First-principles data

When ZnTe(100) with a BaMg2P2(10-11) overlayer is calculated with r²SCAN+rVV10, the work of separation W_sep is 0.85 J/m2, the minimum interfacial distance is 2.36 Å and the interface dipole potential step ΔV is -1.44 eV.

When Pd4Se(001)/Sc4C3(100) is calculated with r²SCAN+rVV10 with HSE06 band edges (remark: this method failed a lab check: a barrier's change between two metals on one substrate), the n-type barrier height is 0.96 eV and the p-type barrier height is 0.01 eV.

When the CaIn2P2(0001)/ThO2(111) heterojunction is calculated with r²SCAN+rVV10 with HSE06 band edges, the valence band offset ΔEv (positive if lower in ThO2) is 2.91 eV and the conduction band offset ΔEc (positive if lower in ThO2) is -1.98 eV.

We ran r²SCAN+rVV10 on CdSiAs2(110) with a Ti(10-11) overlayer and found that its minimum interfacial distance is 2.43 Å and its interface dipole potential step ΔV is -0.37 eV.

When Cu2ZnGeS4(001) with a Mg3P2(100) overlayer is calculated with r²SCAN+rVV10, the work of separation W_sep is 0.76 J/m2, the minimum interfacial distance is 2.21 Å and the interface dipole potential step ΔV is -0.15 eV.

We ran r²SCAN+rVV10 with HSE06 band edges on F-43m CdSe(110) on I-42d CuAlS2(110) and found that its valence band offset ΔEv (positive if lower in CuAlS2) is -0.26 eV and its conduction band offset ΔEc (positive if lower in CuAlS2) is -2.00 eV.

When ML ZrSe2 on a TaN(110) electrode is calculated with r²SCAN+rVV10 with HSE06 band edges (remark: this method failed a lab check: a barrier's change between two contacts, against spectra), the n-type barrier height is 0.271 eV and the p-type barrier height is 0.771 eV.

When a vertical SiH/HfNBr heterostructure of monolayers is calculated with r²SCAN+rVV10 with HSE06 band edges, the conduction band offset ΔEc (positive if lower in HfNBr) is 1.375 eV.

When C2/m CuAl(11-2) on I-42d CuInS2(101) is calculated with r²SCAN+rVV10 (remark: this method failed a lab check: work of separation), the work of separation W_sep is 1.40 J/m2.

When ThNi2(10-11)/LiTaO3(11-20) is calculated with r²SCAN+rVV10 with HSE06 band edges (remark: this method failed a lab check: a barrier's change between two metals on one substrate), the n-type barrier height is 0.81 eV and the p-type barrier height is 4.43 eV.

We ran r²SCAN with HSE06 band edges on BiHf in contact with amorphous SiO2 (remark: a learned potential made the glass; doubtful) and found that its p-type barrier height is 5.073 eV.

When the junction between SrZr0.5Hf0.5O3 and SrSnO3 on SrSnO3(001) is calculated with a dielectric-dependent hybrid + spin-orbit coupling (remark: this method failed a lab check: barrier for electrons), the conduction band offset ΔEc (positive if lower in SrZr0.5Hf0.5O3) is -1.963 eV.

When RuAl(110)/KBr(001) is calculated with r²SCAN+rVV10 with HSE06 band edges, the n-type barrier height is 2.02 eV.

We ran r²SCAN+rVV10 on NaCl(100) with a Hg2GeSe4(001) overlayer and found that its work of separation W_sep is 0.32 J/m2, its minimum interfacial distance is 3.01 Å and its interface dipole potential step ΔV is 0.44 eV.

We ran r²SCAN+rVV10 on NaTmS2(10-14) with a BaS(100) overlayer and found that its work of separation W_sep is 0.42 J/m2, its minimum interfacial distance is 2.95 Å and its interface dipole potential step ΔV is -0.71 eV.

When InP(100) covered by ScNiSi is calculated with r²SCAN with HSE06 band edges (remark: this method failed its lab check), the n-type barrier height is 0.20 eV and the p-type barrier height is 1.13 eV.

When the cubic C(110)/LaYO3(001) heterojunction is calculated with r²SCAN+rVV10 with HSE06 band edges, the valence band offset ΔEv (positive if lower in LaYO3) is 1.71 eV and the conduction band offset ΔEc (positive if lower in LaYO3) is 0.66 eV.

We ran r²SCAN on crystalline MoWN2 in contact with amorphous HfO2 (remark: a learned potential made the glass; this method failed its lab check) and found that its effective work function is 4.530 eV.

We ran r²SCAN+rVV10 on InSiTe3(0001) with a MgPd(111) overlayer (remark: this method failed a lab check: work of separation) and found that its work of separation W_sep is 1.29 J/m2.

We ran r²SCAN+rVV10 on Mo3Ge(100) with a Nb2C(100) overlayer and found that its work of separation W_sep is 4.98 J/m2, its minimum interfacial distance is 2.18 Å and its contact potential is -0.47 eV.

We ran r²SCAN+rVV10 on cubic HfO2(110) with a TaN(10-11) [P-62m] overlayer and found that its minimum interfacial distance is 1.89 Å and its interface dipole potential step ΔV is 1.39 eV.

We ran r²SCAN+rVV10 with HSE06 band edges on Pt(001)/PbWO4(001) and found that its n-type barrier height is 2.32 eV.

When the CuAlTe2(110)/InAs(110) heterojunction is calculated with r²SCAN+rVV10 with HSE06 band edges, the valence band offset ΔEv (positive if lower in InAs) is -0.07 eV and the conduction band offset ΔEc (positive if lower in InAs) is 1.75 eV.

We ran r²SCAN with HSE06 band edges on Si(110) covered by CoSi2, with O segregated at the interface (remark: this method failed its lab check) and found that its n-type barrier height is 0.56 eV and its p-type barrier height is 0.56 eV.

When Nb2O5(111) with a Nb3Al2C(100) overlayer is calculated with r²SCAN+rVV10, the minimum interfacial distance is 1.82 Å and the interface dipole potential step ΔV is -0.34 eV.

When C2/m Ni3Sn4(100) on Pnna GeAsSe(001) is calculated with r²SCAN+rVV10 with HSE06 band edges (remark: this method failed a lab check: a barrier's change between two metals on one substrate), the n-type barrier height is 0.90 eV and the p-type barrier height is 1.38 eV.

We ran r²SCAN on Si(110) covered by AuZn and found that its interface energy is 0.74 J/m2.

We ran r²SCAN+rVV10 on Bi(0001) on TiO2(101) (anatase structure) (remark: this method failed a lab check: a work of adhesion's change between two substrates) and found that its work of separation W_sep is 0.39 J/m2 and its work of adhesion Wad (at most 2γ_metal) is 0.39 J/m2.

We ran r²SCAN+rVV10 on Th3Sb4(110) with an AlP(110) overlayer and found that its work of separation W_sep is 0.98 J/m2, its minimum interfacial distance is 2.57 Å and its interface dipole potential step ΔV is 0.35 eV.

When amorphous Si0.6Zr0.4O2/Si is calculated with dielectric-dependent PBE0 (remark: a learned potential made the glass; this method failed its lab check), the calculated Eg of the dielectric is 7.749 eV.

We ran r²SCAN+rVV10 with HSE06 band edges on Sb2Te(0001)/hexagonal ZnS(0001)A [4H polytype] (remark: this method failed a lab check: a barrier's change between two metals on one substrate) and found that its n-type barrier height is 1.42 eV and its p-type barrier height is 2.02 eV.

We ran r²SCAN on crystalline Os3W on amorphous ZrO2 with 2 O/nm² between them (remark: a learned potential made the glass) and found that its Φm,vac (separated metal slab) is 5.336 eV and its unrelaxed W_sep is 2.278 J/m2.